Simulation summary

| crystal | symmetry | case | functional | remark | result | measured |
|---|---|---|---|---|---|---|
| face-centered cubic Pd | - | (111) plane strained biaxially by -1.5% | DFT-PBEsol | - | resistivity at 300 K 7.2 μΩ cm | unstrained Pd (Fm-3m): resistivity = 10.8 μΩ cm (bulk value) |
| Mg2CdPd3Zn2 | Immm | - | r2SCAN+rVV10 | - | density of states within about 0.4 eV of the Fermi level 0.239 states/eV per atom; energy of mixing from Mg3Pd3Zn2 and Cd3Pd3Zn2 in the Immm structure -17.09 meV/atom | - |
| ZnCdMg2O4 | I-42m, #121 | +2.4% equibiaxial strain in (001), other strain components zero | DFT-r2SCAN | - | static dielectric constant 8.0 | - |
| Pd5MgAs | P4/mmm, #123 | - | r2SCAN+D3(BJ) | - | formation energy -0.54 eV per atom | - |
| Hg2Mg4SeTe5 | P3m1 | +1.6% uniaxial strain along [11-20], other dimensions held | r2SCANh | - | computed smallest direct gap 0.717 eV | - |
| NiCo3V2 | Cmmm, #65 | at 5 gigapascals | DFT-PBEsol | - | density of states within about 0.2 eV of the Fermi level 1.141 states/eV per atom | - |
| CdPb3Se4 | C2/m, #12 | (010) plane strained biaxially by -2.25% | HSE12 | doubtful: the k-points may have missed a band edge, or a crossing of bands | computed band gap 1.35 eV | - |
| Al8CoFeMn2 | I4/mmm, #139 | - | DFT-PBEsol | - | density 4.777 g/cm³; mean distance to the nearest neighbour 2.489 Å; lattice constant a 4.247 Å; lattice constant c 16.98 Å; mean distance from Fe to its 8 nearest neighbours 2.485 Å; mean distance from Co to its 8 nearest neighbours 2.485 Å | - |